r2SCAN+rVV10 predicts that Al/Cu(100) (single adatom, 1.5% biaxial compression) has a distance to the closest Cu atom at the energetically most favorable site of 2.41 Å, a height above the topmost atom of the clean surface at the most stable adsorption site of 1.65 Å, a q_Bader at the most stable adsorption site of 0.99 e and a Hirshfeld spin moment (absolute value) of the adsorbed atom at its global-minimum adsorption site of 0.00 Bohr magnetons.